crystal; space group; system; functional; remark; isotropic ⁶⁹Ga hyperfine coupling a [MHz]; axial ⁶⁹Ga hyperfine coupling b (A∥ = a + 2b) [MHz]
gallium nitride; -; pair made of fluorine on the nitrogen site and iron on the gallium site, charge +2, spin 5/2, about Cs symmetry, nucleus: Ga with 4 N at 1.93 to 1.96 Å, 3.2 Å from the atom with the most spin, mean of 2 alike, the higher in isotropic coupling's size of 2 such; hybrid DFT (HSE06); the isotropic part lacks core polarization; 7.22; 1.33
IGZO; P2/m; pair made of tungsten on the indium site and a gallium vacancy, Ga and Zn ordered in rows, charge -1, spin 1/2, on the In site with 6 O at a mean 2.19 Å, about C1 symmetry, nucleus: Ga with 5 O at 1.85 to 2.15 Å, 3.67 Å from the atom with the most spin; r2SCAN on HSE06 geometries; "sensitive to the k-mesh; the isotropic part lacks core polarization; in a test radical the isotropic part was over 25% off the all-electron value"; 31.4; 1.20